At the r2SCAN+rVV10 level, Ce3PuSe8Tl4 (R-3m, #166) shows a μ0M of 0.19 T.